DFT results

the reaction Ru(tmm)(CO)2* → Ru(CO)2* + tmm* on Al-terminated RuAl(100), tmm: trimethylenemethane | optB88-vdW//rev-vdW-DF2 (remark: this method puts whole depositions too far uphill; a bond is so stretched that an adsorbate may be little more than its pieces) | reaction energy (each species adsorbed separately): -0.34 eV
the reaction CHC(O)CCHCHC* → CCHCHCCO* + CH* on Rh(211) | r2SCAN+rVV10//rev-vdW-DF2 (remark: not checked against measurements; the slab's lower magnetic state isn't used) | reaction energy (each species adsorbed separately): -0.19 eV
AlFI2(ads) → AlFI(ads) + I(ads) on CoAl(110) with mixed Al/Co termination | rev-vdW-DF2 (remark: this method puts whole depositions too far uphill; an adsorbate has partly split; a bond is so stretched that an adsorbate may be little more than its pieces) | reaction energy (each species adsorbed separately): -0.43 eV
Si(001)-(2×1) with H on the surrounding sites and one subsurface Ga atom right under the reaction site, reaction Cl* + H* → HCl(g) (recombinative desorption) at the two atoms of one dimer (Si-Cl and Si-H), in-plane supercell area 2.36 nm² | HSE06-D3(BJ)//r2SCAN+rVV10 (remark: not checked against measurements) | reaction energy (to the separated products): 2.14 eV | reaction energy (to the adsorbed products, before desorption): 1.90 eV | desorption energy of the gaseous product: 0.24 eV
*NH3 + *Cl → *NH2 + *HCl on Ru(0001) | RPBE//rev-vdW-DF2 (remark: not checked against measurements) | reaction energy (each species adsorbed separately): 1.78 eV
TiN(111) with NH adsorbed at full coverage in the would-be N positions of the next layer, reaction N-H* + Ru(EtCp)2 → N-Ru(EtCp)* + EtCpH (Ru(EtCp)2 = bis(ethylcyclopentadienyl)ruthenium), in-plane cell area 0.93 nm² | r2SCAN+rVV10 (remark: not checked against measurements; the gaseous product is hardly bound there) | reaction energy (from the separated reactants to the adsorbed products): 1.15 eV
H-terminated Si0.5Ge0.5(100)-(2×1) (one H per dimer atom), reaction Ge-H* + Ru(tmm)(CO)3 → Ge-Ru(CO)3(tmm·H)* (Ru(tmm)(CO)3 = tricarbonyl(trimethylenemethane)ruthenium), in-plane cell area 1.22 nm² | rev-vdW-DF2//r2SCAN+rVV10 (remark: not checked against measurements; one random arrangement of the alloy) | reaction energy (from the separated reactants to the adsorbed products): -1.02 eV
amorphous Al2O3 with 7.2 OH/nm², reaction SiMe2(tBu)(NMe2) → SiMe2(tBu)* + NMe2* (SiMe2(tBu)(NMe2) = (tert-butyl)(dimethylamino)dimethylsilane), in-plane cell area 1.11 nm² | rev-vdW-DF2//r2SCAN+rVV10 (remark: not checked against measurements; one patch of a glass that a learned potential made; other bonds change too; the slab has a lower form) | reaction energy (from the separated reactants to the adsorbed products): -0.77 eV